| compound | space group | method | enthalpy of formation [eV per atom] |
|---|---|---|---|
| BaGaF5 | No. 19 | r²SCAN+rVV10 | -3.6 |